Simulation summary

We ran r2SCANh on Ga2BP3O12 in No. 176 and found that its formation energy from the elements is -2.38 eV atom⁻¹.
When Cu2ZnSiTe4 in I-4 (temperature: 300) is calculated with r2SCAN+rVV10, the c-axis phonon thermal conductivity κph at T = 300 K (Boltzmann transport equation, r²SCAN meta-GGA) is 8.46 W m-1 K-1.
We ran DFT-PBEsol on FeZn in No. 123 and found that its average phonon-limited current spin polarization is 66 %, its maximum current spin polarization in any direction (electron–phonon scattering only) is 84 %, its magnitude of the mean spin polarization P of the phonon-limited conductivity is 66 % and its ρel-ph (T = 300 K, lowest-resistivity direction) is 3.61 uOhm cm.
We ran DFT-r2SCAN on Cs2Ti4O9 in No. 12 and found that its bulk modulus K is 65 GPa.
We ran derived from AMSET without the carriers' screening of phonons (r2SCAN's bands fitted to HSE06's, with spin-orbit coupling), and from the phonons' Boltzmann equation (r2SCAN+rVV10) on CdZn2Se3 in Cc and found that its dimensionless figure of merit at 900 K, optimised over electron concentration, with the phonon thermal conductivity scaled from 300 K is 0.227.
When the (1-10) facet of BaGa2GeSe6 in No. 1 is calculated with DFT-r2SCAN, the γ_surf is 0.40 J/m^2.
We ran r2SCAN+rVV10 on the (10-12) facet of Ra3Sr3Sb2N2 in No. 194 and found that its γ_surf is 0.70 J/m^2.
When MgInAlS4 in No. 91 (temperature: 300) is calculated with Boltzmann equation in the hybrid HSE06, the average lattice thermal conductivity at 300 K from the Boltzmann transport equation (HSE06) is 5.39 W m-1 K-1, the κL along the lowest-κ direction at 300 K (HSE06, BTE) is 5.34 W m-1 K-1, the anisotropy factor κ_lat(max)/κ_lat(min) at T = 300 K from the BTE with the HSE06 hybrid functional is 1.03, the mean frequency-normalised phonon linewidth at 300 K from HSE06 Boltzmann transport is 1.87 % and the proportion of lattice thermal conductivity due to interband phonon tunnelling at 300 K (Boltzmann transport, HSE06) is 7.52 %.